{"formula": "amorphous oxide with a metal composition of In:Ga:Zn = 1:3:2", "case": "Ga atom (bonded to 4 O; 2.39 Å from the defect) at interstitial H (charge -1; as H on metal; nearest metals Ga at 1.6 Å, Ga at 2.4 Å, Zn at 2.4 Å, Ga at 2.8 Å and Zn at 2.9 Å)", "xc": "DFT (r2SCAN)", "remark": "not checked against measurements; a learned potential made the glass; usually not the lowest form at this charge; includes a lasting rearrangement of the glass; without the cell's charged background, about 0.2 eV higher per unit of positive charge; with the core hole its sign may differ", "initial-state Ga 1s binding-energy shift (relative to its element's mean in the defect-free film) [eV]": 0.07, "initial-state Ga 1s binding-energy shift (relative to the same atom without the defect) [eV]": 0.20}